{"compound": "alpha-gallium oxide", "space_group": "R3̄c", "system": "boron atom occupying an oxygen lattice site (B_O)", "method": "HSE", "remark": "this charge state isn't settled", "distance from the B atom to its nearest neighbour, Ga (charge -2) [Å]": 1.95, "displacement of the B atom from the lattice site (charge -2) [Å]": 0.03}